First-principles data

When Li4BaN2 [I41/amd] is calculated with DFT (PBE) (remark: without LO-TO splitting), the highest zone-center phonon frequency is 670 cm⁻¹.
When HfZrN2 [P-6m2, #187] is calculated with PET-OMAD-S (machine-learned potential) (remark: without LO-TO splitting), the highest zone-center phonon frequency is 636 cm⁻¹.
When Ni2GeSi [Pmm2, #25] is calculated with DFT (PBEsol) (remark: without LO-TO splitting), the highest zone-center phonon frequency is 372 cm⁻¹.
When GaAl4As3Sb2 [R3m, #160] is calculated with DFT (PBEsol) (remark: without LO-TO splitting), the highest zone-center phonon frequency is 362 cm⁻¹.
When NaGdSSe [R3m, #160] is calculated with SevenNet-0 (machine-learned potential) (remark: without LO-TO splitting), the highest zone-center phonon frequency is 228 cm⁻¹.
When HfWO4 [P21, #4] is calculated with PET-OMAD-S (machine-learned potential) (remark: without LO-TO splitting), the highest zone-center phonon frequency is 741 cm⁻¹.
When Ni4InSb [P-6m2, #187] is calculated with PET-OMat-S (machine-learned potential) (remark: without LO-TO splitting), the highest zone-center phonon frequency is 247 cm⁻¹.
When MnFe2Co [P4mm, #99] is calculated with MEAM (force field) (remark: without LO-TO splitting), the highest zone-center phonon frequency is 278 cm⁻¹.
We ran DFT (PBE) on TiPd2Ag [Pmmn, #59] (remark: without LO-TO splitting) and found that its highest zone-center phonon frequency is 216 cm⁻¹.
When PbGeCSi [P3m1] is calculated with DFT-LDA (remark: without LO-TO splitting), the highest zone-center phonon frequency is 710 cm⁻¹.
When Bi2Sb2Se3Te3 [Cm] is calculated with PET-MAD-S 1.6 (machine-learned potential) (remark: without LO-TO splitting), the highest zone-center phonon frequency is 186 cm⁻¹.
When Sb4SeTe5 [C2/m] is calculated with DFT (PBEsol) (remark: without LO-TO splitting), the highest zone-center phonon frequency is 172 cm⁻¹.